First-principles data

At the LAK on r²SCAN geometries level, an O atom (bonded to 1 In and 2 Ga at 1.84 to 2.14 Å) in a-InGaZnO$_4$ (low density, 5.24 g/cc) (melt-quench model no. 7, without defects) (remark: such values missed their lab check; a learned potential made the glass) shows a C_Q(¹⁷O) of 4.84 MHz.
At the r²SCAN+rVV10 level, a 4-atom Au cluster on α-cristobalite SiO2(101) with 4.9 F per nm² (lowest form found, unreacted with the surface) (remark: this method missed its lab check) shows a binding energy per atom relative to isolated adatoms (positive = bound) of 1.57 eV, an energy required to detach a single atom from the cluster onto the bare surface as an isolated adatom of 2.52 eV, an excess energy per atom relative to the bulk metal of 1.90 eV, a cluster binding energy per atom with respect to atoms in vacuum (> 0 if bound) of 1.92 eV and a ΔE of fission into supported clusters of size 2 and 2 of 1.33 eV.
According to PBEsol (partly with r²SCAN force constants) + T-matrix and Boltzmann transport, Hf-site W in baddeleyite-type HfO$_2$ (charge state +2, free-carrier scattering neglected, defect concentration 1 × 10²⁰ cm⁻³, T = 300 K, RTA) (remark: the same calculation in r2SCAN missed its lab check on dopants that give free carriers; the defect's scattering is probably a little low; the change in the bonds probably reaches beyond the atoms calculated; the host's anharmonic force constants fit less well than usual) has a frequency below which phonons carry 50% of the heat of 2.2 THz and a phonon mean free path ℓ at which the normalised accumulated κ is 50% of 43 nm.
At the rev-vdW-DF2 level, substitutional C at a lattice site 0.8 Å below the stepped Ru(10-15) surface (C displaced from the lattice site after relaxation) shows a h_C above the clean-surface top atomic plane of -1.15 angstrom, a deviation of the carbon atom from the regular lattice position of 0.94 angstrom, a distance from the carbon atom to its nearest ruthenium neighbor of 2.05 angstrom, a net Bader charge of C of -0.67 e and a maximum displacement of the host atoms of 0.64 angstrom.
According to HSE06, the C–H complex ($\mathrm{C_{i}}$–$\mathrm{H_{i}}$) in diamond cubic Si in Fd-3m (lowest formation energy configuration for each q) has a change in defect formation energy at -1.5% volumetric strain under hydrostatic deformation, charge state +1, Fermi level at the VBM of 101 meV, a change in defect formation energy at +1.5% volumetric strain under hydrostatic deformation, charge state +1, Fermi level at the VBM of -98 meV, a change in defect formation energy at -2% biaxial strain in the (001) plane, most favorable orientation, charge state +1, Fermi level at the VBM of -56 meV, a change in defect formation energy at +2% biaxial strain in the (001) plane, most favorable orientation, charge state +1, Fermi level at the VBM of -160 meV, an E$_{form}$(ε = -1%) − E$_{form}$(ε = 0), uniaxial σ ∥ [110], q = +1, E$_F$ = E$_V$, lowest-energy orientation of -12 meV and an E$_{form}$(ε = +1%) − E$_{form}$(ε = 0), uniaxial σ ∥ [110], q = +1, E$_F$ = E$_V$, lowest-energy orientation of -49 meV.
According to LDA on r²SCAN+rVV10 geometries, a Pca2_1 ZrO$_2$ (010) slab in vacuum (6 cation layers) (polar along c, each face carrying 3 H$_2$O per 27 Å² surface cell) (remark: not checked against measurements) has a relative energy (references: bulk monoclinic P21/c and free H$_2$O, 0 K) of -244.7 meV per cation and a total energy of the corresponding bulk phase relative to the bulk m-phase (P21/c) of 40.1 meV per cation.
According to r²SCAN+rVV10, SiH3Cl adsorbed on dimerized Ge(100)-(2×1) surface saturated with one H atom per dimer atom (A = 1.28 nm² per cell) has a closest Si···H contact, Si of the molecule to H of the surface of 2.75 angstrom.
According to harmonic transition-state theory on RPBE//rev-vdW-DF2, SiF$_3$I* → SiF$_2$I* + F* on Ni/Si-terminated NiSi(111) (remark: only an estimate, as no saddle converged; the reactant is unbound in this method, so this means little) has a log10 of the rate constant of the forward reaction in s⁻¹ at 200 °C of 4.0, a log10 of the rate constant of the forward reaction in s⁻¹ at 300 °C of 5.3 and a log10 of the rate constant of the forward reaction in s⁻¹ at 400 °C of 6.3.
At the r²SCAN+rVV10 level, the reaction [C6H5N]H* + AlMe2(OiPr) → [C6H5N]AlMe(OiPr)* + CH4 (AlMe2(OiPr) = isopropoxodimethylaluminium) at a full inhibitor layer of aniline (bound by aniline + OH* → C6H6N* + H2O; 4.5 per nm²), less one molecule per cell, on amorphous Al$_2$O$_3$ with 7.2 OH/nm² (A = 1.11 nm² per cell) (remark: one patch of a glass that a learned potential made; the slab has a lower form) shows a d(H–C) of the reacting pair at the TS of 1.47 angstrom, a d(Al–N) of the reacting pair at the TS of 1.95 angstrom, a d(N–H) of the reacting pair at the TS of 1.30 angstrom and a d(Al–C) of the reacting pair at the TS of 2.12 angstrom.